The reaction Ru(tmm)(CO)3 → Ru(tmm)(CO)2* + CO (Ru(tmm)(CO)3 = tricarbonyl(trimethylenemethane)ruthenium) at a full inhibitor layer of acetic acid (bound by AcOH + OH* → C2H3O2* + H2O; 5.6 per nm²) on Cu2O(100) with 5.6 bridging OH/nm² (model of native copper oxide) (at a gas pressure of 10 Pa, in a 1.43 nm² simulation cell) was studied in transition-state theory on r2SCAN+rVV10 (remark: not checked against measurements; a surface atom is drawn up, over an unknown barrier; from a constrained structure, not a true saddle; its electronic state is in doubt; the final products' energy is unknown; with estimated vibrations), where its base-10 logarithm of the per-site net rate in s⁻¹ at 150 °C, assuming no competing reactions equals -42.1, its base-10 logarithm of the per-site net rate in s⁻¹ at 250 °C, assuming no competing reactions equals -34.3 and its base-10 logarithm of the per-site net rate in s⁻¹ at 350 °C, assuming no competing reactions equals -29.0.
A Zn atom (bonded to 4 O; 3.62 Å from the defect) at an O vacancy (charge 0; the missing O was bonded to 1 In and 2 Ga; nearest metals In at 1.5 Å, Ga at 1.7 Å, Ga at 2.8 Å, Zn at 3.2 Å and Zn at 3.3 Å) in amorphous indium gallium zinc oxide with an atomic ratio of In:Ga:Zn = 2:1:1 was studied in HSE06 on r2SCAN geometries (remark: such values missed their lab check; a learned potential made the glass), where its electric quadrupole interaction constant C_Q(⁶⁷Zn) equals -23.4 MHz.
Within r2SCAN + Landauer transport, Sc substituting for Al at the asymmetric 35.4° grain boundary (1 -4 1)/(-11 -4 5) (Σ27) in L12 Al3Sc (lowest-energy of the configurations sampled, 1.88 antisite atoms nm⁻²) (remark: this method missed its lab check on pure metals' clean boundaries) is found to have an area-normalized resistance of 1.87 fΩ m², an average electron reflection coefficient, incident from the (1 -4 1) grain of 52.1 %, an average electron reflection coefficient, incident from the (-11 -4 5) grain of 51.1 % and a specific Landauer conductance (per unit area) of 0.2763 ×10¹⁵ S/m².
Within rev-vdW-DF2, the reaction Ni(tmeda)* → Ni* + tmeda* on Si-terminated NiSi2(111) (tmeda: tetramethylethylenediamine) (remark: this method puts whole depositions too far uphill) is found to have a reaction energy E_rxn, non-interacting separate adsorbates of 0.08 eV.
C on Ge's site in diamond-cubic Ge [Fd-3m] (neutral, 1e20 defects/cm³) was studied in PBEsol (partly with r2SCAN force constants) + T-matrix and Boltzmann transport (remark: the same calculation in r2SCAN missed its lab check; the host's gap nearly or wholly closes in this functional; sensitive to a small gap between the defect's levels), where its lattice thermal conductivity at 300 K with a boundary scattering length of 20 nm equals 6.09 W/(m K), its lattice thermal conductivity at 300 K with a boundary scattering length of 100 nm equals 12.1 W/(m K) and its lattice thermal conductivity at 300 K with a boundary scattering length of 1000 nm equals 22.5 W/(m K).
the gas-phase dissociative ionization e⁻ + SnH3(tBu) → SnH3 + tBu⁺ + 2 e⁻ was studied in PBE0-D3(BJ)//ωB97X-D3(BJ) (remark: not checked against measurements), where its thermochemical threshold at 0 K equals 9.08 eV.
titanium-doped Hf0.5Zr0.5O2 in the polar Pca2_1 phase, Ti on 18.8% of cation sites (fully relaxed at zero stress, one Hf13Zr13Ti6O64 special quasirandom structure, uniform switching path that exchanges the polar and spacer layers) was studied in r2SCAN (remark: the same calculation in r2SCAN+rVV10 missed its lab check; real films switch at far lower fields), where its intrinsic coercive field from the maximum slope of the switching path, forward equals 7.5 MV/cm and its theoretical intrinsic coercivity from the steepest slope of the polarization-reversal path, backward equals 9.2 MV/cm.
Within r2SCAN, H_i near the interfaces of the Hf0.5Zr0.5O2/SiO2/Si(001) stack (0.3 Å into the amorphous SiO2 from interface 4, the lower (001) face of Si against SiO2, bonded to 1 O at charge +1, bonded to 1 Si at charge -1) (remark: one site in one model; its depth differs with its charge; the same calculation in HSE06 missed its lab check) is found to have a (+1/-1) charge transition level above the Si VBM of 0.18 eV.
Within ωB97M-V//ωB97X-D3(BJ), removal of one neutral chlorine atom from AlClBr2⁺ in vacuum to leave AlBr2⁺ (remark: not checked against measurements) is found to have a 0 K dissociation energy of 1.90 eV.
A C-on-Si antisite (C_Si) in 4H-silicon carbide (4H polytype, charge 0, C3v symmetry, local vibrational mode: the 2nd highest of 3, 2-fold degenerate, in a phonon gap) was studied in r2SCAN (remark: its lab check passed, but had no case like this), where its vibrational frequency in the harmonic approximation equals 689 cm-1, its harmonic mode frequency computed with fewer finite displacements for comparison across exchange-correlation functionals equals 692 cm-1 and its harmonic wavenumber ν̃ with the defect's carbon-12 atom replaced by carbon-13 equals 685 cm-1.
The reaction Ru(tmm)(CO)3 → Ru(tmm)(CO)2* + CO* (Ru(tmm)(CO)3 = tricarbonyl(trimethylenemethane)ruthenium) at a full inhibitor layer of ethanethiol (bound by EtSH → C2H5S* + ½ H2; 6.3 per nm²) on Ru (0001), bare (A = 1.57 nm² per cell) was studied in r2SCAN+rVV10 (remark: not checked against measurements; a higher saddle may lie on the way; a spectator ligand has slipped on or left its metal; an unconfirmed saddle; the inhibitors move aside, over an unknown barrier), where its E_TS relative to the separated reactants equals 1.98 eV, its transition-state energy relative to the adsorbed state equals 2.41 eV and its ΔE‡ shift of the TS level by the inhibitor (inhibited − uninhibited, best site on each) equals 5.92 eV.
Within rev-vdW-DF2, Ta(C2H4)(CH3)3Cl* dissociation to Ta(CH3)3Cl* + C2H4* on Al3Ta(110)-Al (remark: a lower path, on which other bonds change too, may exist) is found to have a length of the breaking Ta-C bond in the transition state of 3.39 Å, a magnitude of the imaginary frequency at the transition state in the rigid-slab approximation of 110 cm-1, a Bader charge on the adsorbate in the transition state (net) of -1.55 e and a zero-point energy correction to the forward activation energy of -0.02 eV.
a free-standing (001) film of 8 cation layers cut from polar orthorhombic (Pca21) HfO2 (polar axis c, with 2 H2O taken up on each face per 26 Å² cell, faces named by its polarization as cut) was studied in LDA on r2SCAN+rVV10 geometries (remark: the same calculation in r2SCAN+rVV10 missed its lab check; the film left that phase as it relaxed, and what it became depends on the search; rough, as the bare film leaves this phase), where its E_ads per H2O on the clean slab (negative if exothermic) equals -1.956 eV.
Within harmonic transition-state theory on rev-vdW-DF2, the step in which adsorbed AlH3Cl and adsorbed RuCl3 react to give adsorbed RuHCl3 and adsorbed AlH2Cl on Al-terminated RuAl(100) (remark: this method missed its lab check on barriers; a bond is so stretched that an adsorbate may be little more than its pieces; the barrier may be far too high, as the path may not begin at the reactant's lowest pose; no saddle was found on the path) is found to have a log10 of the forward rate constant in s⁻¹ at 200 °C, per site at unit coverages of 5.2, a log10 of the forward rate constant in s⁻¹ at 300 °C, per site at unit coverages of 6.9 and a log10 of the forward rate constant in s⁻¹ at 400 °C, per site at unit coverages of 8.0.
gaseous InOBr⁺ (doublet, rearranged, cation of: bromooxoindium) was studied in ωB97X-D3(BJ), where its d(In–O) equals 2.438 Å, its d(In–Br) equals 4.126 Å and its ∠Br–In–O equals 1 degrees.
Within HSE06, O-site Se (Se_O) in bixbyite indium sesquioxide [Ia-3] (using elemental reference phases for the atomic chemical potentials) (remark: not checked against measurements) is found to have an energy of defect formation with the Fermi level at the gap centre of 3.39 eV, a q minimizing the formation energy E_f(q) at E_F = E_g/2 above the VBM of 2 e, an energy of formation for net charge +4 with the electron chemical potential at the VBM of -1.47 eV, an energy of formation for net charge +2 with the electron chemical potential at the VBM of 0.79 eV and an energy of formation for net charge 0 with the electron chemical potential at the VBM of 4.14 eV.
Within r2SCAN, an O atom (bonded to 3 In and 1 Zn at 2.04 to 2.17 Å) in non-crystalline In-Zn oxide of metal composition In:Zn = 5:1 (defect-free, melt-quenched sample 1) (remark: such values missed their lab check; a learned potential made the glass) is found to have a C_Q(¹⁷O) of 1.90 MHz and an EFG asymmetry parameter η of 0.80.
polar orthorhombic Hf0.5Zr0.5O2 (space group Pca2_1) with 6.25% of the cations replaced by Ta and 3.12% of the anions replaced by N (no applied stress, one SQS realization with cell contents Hf15Zr15Ta2O62N2) was studied in PBEsol (remark: not checked against measurements), where its mean high-frequency relative permittivity equals 5.51.
Within r2SCAN, hexagonal Al3Ir [P63/mmc] (remark: not checked against measurements; the lattice has imaginary phonons at 295 K in one or more functionals) is found to have an Al s contribution to the projected density of states at the Fermi level of 18 %, an Al p-orbital share of the PDOS at E_F of 53 %, an Al d-orbital share of the PDOS at E_F of 3 %, an Ir p-orbital share of the PDOS at E_F of 4 % and an Ir d-orbital share of the PDOS at E_F of 22 %.
Within HSE06 (partly with r2SCAN force constants) + T-matrix and Boltzmann transport, O-site P (P_O) in β-gallia [C2/m] (3-fold O site (bonded to 2 tetrahedral Ga), q = +1, off-site P, without phonon–carrier scattering, defect density 1e20 cm⁻³) (remark: the same calculation in r2SCAN missed its lab check on dopants that give free carriers; the defect's scattering is probably a little low; the longest shear waves are probably too slow) is found to have a defect contribution to the mean phonon scattering rate at 1 THz of 0.35 ns⁻¹.
An O atom (neighbours Ga at 1.83 Å (which has 4 O), Ga at 1.92 Å (4 O), In at 2.06 Å (5 O); 1.38 Å from the defect) at an O vacancy (charge +2; the missing O was bonded to 1 In, 2 Ga and 1 Zn; nearest metals Ga at 2.1 Å, Ga at 2.2 Å, In at 2.5 Å, Zn at 2.8 Å and Ga at 3.7 Å) in amorphous InGaZnO4 of low density (5.53 g/cm³) (1 eV broadening, energy scale calibrated to ZnO's measured peak) was studied in LAK with a full core hole on r2SCAN geometries (remark: not checked against measurements; a learned potential made the glass), where its σ_peak (O K-edge absorption, 1st of 5 peaks) equals 1.03 Mb, its cross section at the 2nd of 5 maxima in the O K-edge NEXAFS equals 0.77 Mb, its O K-edge XANES peak cross-section (peak 3 of 5) equals 0.60 Mb, its σ_abs at the 4th of 5 O K-edge maxima equals 0.52 Mb and its σ_abs at the 5th of 5 O K-edge maxima equals 0.51 Mb.
C2H2 on Rh(111) was studied in r2SCAN+rVV10//rev-vdW-DF2 (remark: the same calculation in rev-vdW-DF2 missed its lab check; the slab's lower magnetic state isn't used), where its binding energy to the surface (negative if bound) equals -3.15 eV and its ΔE_form (ref. CH4(g) and H2(g)) equals 1.76 eV.
A C atom (bonded to 3 H and C) of intact adsorbed acetic acid on dehydrated amorphous SiO2 with strained, exposed Si sites and 1.4 free OH/nm² (surface coverage 0.69 nm⁻²) was studied in HSE06 ΔSCF on r2SCAN+rVV10 geometries (remark: not checked against measurements; one small patch, and a learned potential made the glass; the surface is metastable, as it has a lower form; at best metastable, as a reacted form is lower), where its chemical shift ΔE_b of the carbon 1s binding energy relative to carbon bonded to 3 hydrogen atoms and to carbon in AcOH vapour equals 0.86 eV.
Within PBEsol (partly with r2SCAN force constants) + T-matrix and Boltzmann transport, Mg-site Sc (Sc_Mg) in periclase (magnesia) (defect charge +1, carrier-phonon scattering not included) (remark: the same calculation in r2SCAN missed its lab check on dopants that give free carriers; the defect's scattering is probably a little low) is found to have a κ_lat(300 K) at a defect concentration of 1×10¹⁷ cm⁻³ of 54.2 W/(m K), a lattice thermal conductivity at 300 K for a defect concentration of 1 × 10¹⁸ cm⁻³ of 54.2 W/(m K), a κ_L at 300 K with 1 × 10¹⁹ defects/cm³ of 53.5 W/(m K), a lattice thermal conductivity at 300 K for a defect concentration of 1 × 10²⁰ cm⁻³ of 48.4 W/(m K) and a lattice thermal conductivity κ_L (300 K, 1e21 defects/cm³) of 32.3 W/(m K).